Calculated properties

We ran transition-state theory on optB88-vdW//r2SCAN+rVV10 on the reaction HfCp(NMe2)3 → C11H22HfN3* + H* (by C-H scission; HfCp(NMe2)3 = (cyclopentadienyl)tris(dimethylamido)hafnium) at a full inhibitor layer of methanesulfonic acid (bound by MeSO3H → CH3SO3* + ½ H2; 5.7 per nm²) on clean Ru(0001) (1.57 nm² cell, gas at 10 Pa) (remark: not checked against measurements; a higher saddle may lie on the way; a product has no bond to the surface, and might desorb; an inhibitor lifts off the surface, over an unknown barrier; includes a rearrangement of the surface; the inhibitors move aside, over an unknown barrier; with estimated vibrations) and found that its log10 kr (reverse reaction, kr in s⁻¹) at 250 °C is 0.9.
When Zr₂Au in I4/mmm, #139 (r2SCAN structure) is calculated with HSE06 + Boltzmann transport with a constant mean free path (remark: the same calculation in r2SCAN missed its lab check; the lattice has imaginary phonons at 295 K in one or more functionals), the ordinary low-field Hall coefficient RH for B ∥ a at 295 K (negative for electrons) is 7.41 ×10⁻¹⁰ m³/C, the 295 K low-field ordinary Hall coefficient (B along c, electrons negative, holes positive) is 1.61 ×10⁻¹⁰ m³/C and the low-field ordinary Hall constant at 295 K, averaged over field directions (positive if hole-like) is 5.48 ×10⁻¹⁰ m³/C.
We ran ωB97X-D3(BJ) on gaseous AsCl2(NEt2) (name: dichloro(diethylamino)arsine) and found that its Hirshfeld charge q(As) is 0.35 e, its least positive chlorine partial atomic charge (Hirshfeld) is -0.18 e, its highest Hirshfeld charge on any Cl atom is -0.15 e and its Hirshfeld charge on the NEt2 ligand is -0.02 e.
When an O atom (neighbours Ga at 2.10 Å (which has 4 O), In at 2.13 Å (5 O), In at 2.13 Å (6 O), In at 2.19 Å (6 O); 3.84 Å from the defect) at interstitial H (charge -1; as H on metal; nearest metals Ga at 1.7 Å, Zn at 1.8 Å, Zn at 2.1 Å, Zn at 3.3 Å and Ga at 3.7 Å) in amorphous InGaZnO₄ with a low mass density of 5.53 g cm⁻³ is calculated with LAK on r2SCAN geometries (remark: such values missed their lab check; a learned potential made the glass; usually not the lowest form at this charge; includes a lasting rearrangement of the glass), the ¹⁷O quadrupole coupling C_Q (eQV_zz/h) is -1.80 MHz and the asymmetry parameter η of the electric field gradient tensor is 0.45.
When an ordered monolayer of the sulfonic acid C4H10O3S (R-SO3H → RSO3* + ½ H2, R = butyl) on clean W(110) (3.54 molecules per nm², 1 per cell) is calculated with r2SCAN+rVV10 on rev-vdW-DF2 geometries (remark: not checked against measurements), the ΔE_rxn per molecule (vs uncoated surface + gas, negative if favourable) is -2.88 eV and the work function of the surface without the monolayer is 5.02 eV.
When wurtzite GaN co-doped with Zn (8.33% of cation sites) and Zr (8.33% of cation sites) (stress-free, one quasi-random Ga40Zn4Zr4N48 cell, lowest unconstrained path found for polarization reversal in 48 formula units) is calculated with r2SCAN+rVV10 (remark: not checked against measurements), the energy barrier for polarization reversal is 107.1 meV per formula unit.
We ran RPBE//rev-vdW-DF2 on the reaction Ir(acac)3* → Ir(CH3C(O)CC(CH3)O)(acac)2* + H* on Ir(111) precovered with 23.6 B per nm² (1.61 nm² cell, acac: acetylacetonate) (remark: the surface itself rearranges; the layer rearranges into a higher form than its reference, and a lower one may exist; the search may have missed a lower arrangement of the layer) and found that its reverse Ea relative to isolated adsorbed products is 2.53 eV.
When CH₂CHCH adsorbed on the Al/Ir-terminated IrAl(110) surface is calculated with rev-vdW-DF2, the smallest bond length between C of the adsorbate and Ir of the surface is 2.08 Å, the smallest bond length between C of the adsorbate and Al of the surface is 2.32 Å, the largest C-H bond length inside the adsorbate is 1.11 Å and the r_max(C–C), adsorbate-internal bonds is 1.48 Å.
We ran RPBE-D3//r2SCAN+rVV10 on atomic Cl adsorbed on fluorinated wurtzite ZnO(0001), with 5.6 bridging F per nm² (coverage 0.92 per nm²) (remark: not checked against measurements; a self-trapped state could be lower; the gap nearly closes, so it's sensitive to the cell and method; the slab has an unscreened polarization field; a bond of the surface opens) and found that its adsorption energy, negative when adsorption is favourable is -1.79 eV and its binding energy relative to ½ Cl₂ (negative = more stable than ½ Cl₂) is -0.50 eV.
We ran ωB97X-D3(BJ) on gaseous Ni(CO)3(NH3)⁺ (doublet, cation of: amminetricarbonylnickel) and found that its r(Ni-C) (center to ligand) is 1.965 Å, its Ni-N internuclear distance is 2.078 Å, its smallest angle subtended at nickel by two bonded carbon atoms is 100 degrees, its maximum bond angle θ(C-Ni-C) is 123 degrees, its smallest angle subtended at nickel by its carbon and nitrogen neighbours is 100 degrees and its θ_max(C–Ni–N) is 138 degrees.
We ran r²SCAN on an H atom (neighbours Ga at 1.56 Å (which has 3 O), Zn at 2.08 Å (4 O); nearest O at 2.40 and 2.63 Å) at interstitial H (charge -1; as H on metal; nearest metals Ga at 1.6 Å, Zn at 2.1 Å, In at 2.7 Å, Zn at 3.2 Å and Ga at 3.3 Å) in amorphous In-Ga-Zn oxide (In:Ga:Zn = 1:3:6) (remark: such values missed their lab check, which had only other elements; a learned potential made the glass; usually not the lowest form at this charge; includes a lasting rearrangement of the glass) and found that its ²H C_Q is 0.075 MHz and its asymmetry parameter η of the electric field gradient tensor is 0.12.
When the gas-phase reaction [InH2(OMe)]2 → 2 InH2(OMe) is calculated with ωB97M-V//PBE0-D3(BJ) (remark: not checked against measurements), the ΔH_diss(298 K) is 207.8 kJ mol⁻¹, the reaction free energy at 298 K and 1 bar is 153 kJ mol⁻¹, the reaction free energy at 500 K and 1 bar is 114 kJ mol⁻¹ and the reaction free energy at 700 K and 1 bar is 76 kJ mol⁻¹.